crystal  symmetry  case  theory  volume [Å³ per atom]
BaNi4Si4Sr3  I4mm  (100) plane strained biaxially by +0.75%  DFT (PBEsol)  23